Simulation summary

[MS-PBEl] S5 Sn1 Te1 W2 (Cm, #8): hole mass (harmonic mean over directions) = 0.519 m_e
[mBEEF] FePt2Zn (P4/mmm), (110) surface, 9.8 Å film: calculated band gap = 0.0 eV
[DFT (PBEsol)] SrYCuSe3 (P21/m), (010) surface, 8.1 Å film: electron affinity = 3.3 eV
[N12-SX] Ag2 Be1 Se4 Sn1 (I-4, #82), (100) face, 14.7 Å slab: calculated band gap = 0.0 eV
[DFT (PBEsol)] HoVO4 (I41/amd), (110) surface, 7.5 Å film: mean distance to the nearest neighbour = 1.800 Å, distance between the film's outermost nuclei = 6.939 Å, shortest distance between two atoms = 1.695 Å
[DFT (LDA)] Bi1 Sb5 Se1 Te8 (Cm, #8), 2D sheet, 2-layer-thick film (remark: doubtful): ionization potential = 5.0 eV
[PBEsol+D3(BJ)] Bi2 Cu2 O2 S1 Se1 (P4mm, #99), 2D sheet, 1 layer thick (remark: doubtful): work function = 5.8 eV
[hybrid DFT (HSE06)] As2 Be1 (P21/c, #14): lattice constant a = 8.634 Å, lattice constant b = 7.274 Å, lattice constant c = 7.520 Å, density = 4.578 g/cm³, mean distance to the nearest neighbour = 2.239 Å, β of the conventional cell = 102.6 °
[DFT (r2SCAN)] Rh2 Sc1 Zr1 (Fm-3m, #225): volume = 17 Å³ per atom
[DFT (r2SCAN)] H1 Mn1 Ni1 O3 (Cmc21, #36), neutral Ni-site vacancy, supercell size: 24 atoms: mean outward shift of the defect site's first shell of neighbours = 0.101 Å, largest shift of a host atom = 0.461 Å
[vdW-DF-cx] Al3 Fe1 Si2 (I4cm, #108), neutral Fe-site vacancy, supercell size: 24 atoms: density of states within about 0.4 eV of the Fermi level = 0.339 states/eV per atom
[DFT (PBEsol)] Ga1 In1 Pd2 (P4/mmm, #123), Cd substituting for In, 1 in every 8 substituted: density of states within about 0.4 eV of the Fermi level = 0.349 states/eV per atom
[r2SCAN+SOC] Cd2 In1 Na1 S4 (I-42m, #121): calculated band gap = 2.0 eV
[TASK] As1 Na1 S2 (C2/c, #15), (001) face, 13.7 Å slab: electron affinity = 3.2 eV
[BEEF-vdW] Zr3O (P6322) (remark: doubtful: it includes the strain energy of another functional's geometry): formation energy = -1.4 eV per atom
[mBEEF] Fr1 Lu1 Se2 (R-3m, #166), (11-20) face, 10.3 Å slab: calculated smallest direct gap = 2.235 eV
[DFT (r2SCAN)] C1 Hf1 N2 Zr2 (I4/mmm, #139), P substituting for C, 1 in every 5 substituted: lattice constant a = 3.284 Å, lattice constant c = 13.98 Å, mean distance from the doped site to its 6 nearest neighbours = 2.450 Å, change in volume per atom = 2.806 %
[PET-OMat-S (machine-learned potential)] Dy1 Ga1 In3 Ti2 (Fmm2, #42): transverse speed of sound in a polycrystal = 2.333 km/s, elastic Debye temperature = 280.5 K
[rVV10] Pt2 Se3 Te1 (C2/m, #12), 2D sheet, 3-layer-thick film: cleavage energy = 0.6 J/m²
[HSE06+D3(BJ)] Au1 La1 S1 Te1 (R-3m, #166), 2D sheet, 1 layer thick (remark: doubtful: it includes the strain energy of another functional's geometry): formation energy = -1.3 eV per atom
[DFT (PBEsol)] Pt1 Sc1 Y1 (P-62m, #189), (10-10) face, 6.1 Å slab: surface energy = 1.4 J/m²
[HISS] Cl1 Sb1 Se1 (C2/m, #12), 2D sheet, 2-layer-thick film: mean electron effective mass = 0.27 electron masses
[MACE-MPA-0+D3(BJ) (machine-learned potential)] I6 Lu1 Sb1 (C2, #5): bulk modulus = 10 GPa
[SG4] Ca2 S1 Se3 Sr4 Te2 (C2/m, #12): volume = 30 Å³ per atom